MgO in Fm-3m, Ga on Mg's site next to Ga on Mg's site, charge +1, spin 1/2, about C2v symmetry by DD-PBE0 on HSE06 geometries (remark: this charge is never the stable one) => total gallium spin population 0.39 electrons, total magnesium spin population 0.09 electrons, total oxygen spin population 0.52 electrons
monoclinic ZrO2, titanium at the zirconium position paired with gallium at the zirconium position, defect charge 0, electron spin 1/2, point symmetry ~C1 by HSE06 (remark: a lower, rearranged state exists) => total gallium spin population 0.00 electrons, total oxygen spin population 1.05 electrons, total titanium spin population -0.04 electrons, total zirconium spin population -0.01 electrons
GaN, interstitial hydrogen paired with manganese at the gallium position, net charge +1, S = 2 spin state, roughly Cs-symmetric by r2SCAN on HSE06 geometries => total gallium spin population 0.10 electrons, total hydrogen spin population 0.09 electrons, total manganese spin population 3.59 electrons, total nitrogen spin population 0.23 electrons
HfZrO4 in Pc, Ga on Hf's site next to a vacancy of O, polar orthorhombic phase, Hf and Zr in alternate (001) planes, charge 0, spin 1/2, on the O site with 2 Hf and 1 Zr at a mean 2.11 Å, about C1 symmetry by HSE06 (remark: this charge is never the stable one) => total gallium spin population 0.43 electrons, total hafnium spin population 0.07 electrons, total oxygen spin population 0.40 electrons, total zirconium spin population 0.10 electrons